DFT results

With r²SCAN, we obtain for Cl-doped GaAs (F-43m, 6.9×10²⁰ cm⁻³, 3.12% of As sites substituted) (periodic array of neutral dopants, at the undoped r2SCAN lattice, site symmetry mm2) (remark: not checked against measurements) a mean NN distance d_NN of Cl of 2.692 Å, a shortest bond length around Cl of 2.414 Å, a length of the longest bond between chlorine and its nearest neighbours of 2.971 Å, an off-site displacement of the chlorine atom of 0.98 Å, a mean radius R_1 of the replaced atom's first coordination shell in the dopant-free host of 2.454 Å and a calculated E_g(strained) − E_g(unstrained) for the dopant-induced lattice strain alone of -0.015 eV.